Computed values

Within PET-MAD-S 1.6 (machine-learned potential), HfSn2F8 (No. 12) (remark: doubtful: it includes the strain energy of another functional's geometry) is found to have a formation energy of -3.14 eV/atom.
Within r²SCAN, BaSrAl4O8 (Imm2) is found to have a lattice constant a of 8.350 Å, a lattice constant b of 9.114 Å and a lattice constant c of 5.086 Å.